Task: estimate the LAK on r2SCAN geometries result for a Ga atom (bonded to 4 O; 2.95 Å from the defect) at an O vacancy holding two H (charge +2; as one H on metal and a hydroxyl; the missing O was bonded to 2 In and 1 Zn; nearest metals In at 2.1 Å, Zn at 2.1 Å, In at 2.2 Å, Ga at 2.9 Å and Zn at 3.4 Å) in a-InGaZnO₄ model prepared by cooling at 3 K/ps (remark: such values missed their lab check; a learned potential made the glass).
Answer: quadrupole coupling C_Q of ⁷¹Ga 16.6 MHz

Task: estimate the HSE06 on r2SCAN geometries result for a Ga atom (bonded to 4 O; to 5 O without the defect; 3.34 Å from the defect) at an O vacancy (charge 0; the missing O was bonded to 3 Ga; nearest metals Ga at 1.3 Å, Ga at 1.7 Å, Ga at 3.0 Å, Ga at 3.2 Å and Ga at 3.3 Å) in Ga₂O₃ (amorphous) (remark: such values missed their lab check; a learned potential made the glass; includes a lasting rearrangement of the glass).
Answer: quadrupole coupling C_Q of ⁷¹Ga -16.0 MHz